Simulation summary

formula & symmetry & theory & calculated Eg^dir [eV] & bandgap calculated with spin–orbit coupling (SOC) [eV] & calculated spin-orbit-corrected direct band-gap energy [eV] \\
\hline
TlSnIF2 & P21/m & DFT-HSE06 & 3.22 & 2.79 & 2.99 \\
KLiPtCl6 & P312, #149 & DFT-HSE06 & 3.48 & 3.35 & 3.37 \\